{"compound": "monoclinic K₂InCoO₄", "space_group": "Cm", "method": "HSE06", "calculated band gap [eV]": 3.1}
{"compound": "rhombohedral Ge₃In₂S₆", "space_group": "R3m", "method": "r²SCAN+rVV10", "calculated band gap [eV]": 0.0}
{"compound": "rhombohedral ordered Sc₀.₂In₀.₆Al₀.₂N", "space_group": "R3m", "method": "MN15-L", "calculated band gap [eV]": 0.7}
{"compound": "orthorhombic ordered Zr₁.₅Ti₁.₅Te₂", "space_group": "Amm2", "method": "rVV10", "calculated band gap [eV]": 0.0}
{"compound": "rhombohedral Ca₂LaTaO₆", "space_group": "R-3", "method": "HSE06", "calculated band gap [eV]": 5.4}
{"compound": "Li2TlGaSe4", "space_group": "I-4", "method": "r²SCAN+D4", "calculated band gap [eV]": 1.7}
{"compound": "LiF3", "space_group": "R-3m", "method": "HSE06", "calculated band gap [eV]": 4.7}
{"compound": "LaAuAl", "space_group": "P-62m", "method": "HSE06", "calculated band gap [eV]": 0.0}
{"compound": "YTiAu2Ge2", "space_group": "P3m1", "method": "PBEsol+SOC", "calculated band gap [eV]": 0.0}
{"compound": "VPd2Au", "space_group": "P4/mmm", "method": "LDA", "calculated band gap [eV]": 0.0}
{"compound": "Ga3AlN3As", "space_group": "P3m1", "method": "optB86b-vdW", "calculated band gap [eV]": 0.0}
{"compound": "tetragonal CaLaRu₂Sn₂", "space_group": "P4mm", "method": "HSE06", "calculated band gap [eV]": 0.0}
{"compound": "orthorhombic ordered Ta₀.₅Nb₁.₅Ni", "space_group": "Amm2", "method": "HSE06", "calculated band gap [eV]": 0.0}
{"compound": "TiSi2C3", "space_group": "P3m1", "method": "HSE06", "calculated band gap [eV]": 2.0}
{"compound": "rhombohedral ordered In₀.₅Ga₀.₅S", "space_group": "R3m", "system": "-1% uniaxial strain parallel to [0001]", "method": "HSE12", "calculated band gap [eV]": 2.2}
{"compound": "hexagonal Cd₂MgS₃", "space_group": "P6₃mc", "method": "PBEsol", "calculated band gap [eV]": 1.6}